| formula | system | method | remark | Zn 2p3/2 binding energy shift relative to the substrate peak [eV] |
|---|---|---|---|---|
| pristine am-InGaZnO4 surface | surface Zn atom (bonded to 3 O, and to Cl of the adsorbate; 1.7 Å below the adsorbate-free surface's top heavy atom) beside intact adsorbed InCl3, surface concentration Γ = 0.86 nm⁻² | HSE06 ΔSCF on r²SCAN+rVV10 geometries | its lab check passed, but had no case like this; one small patch, and a learned potential made the glass | 0.49 |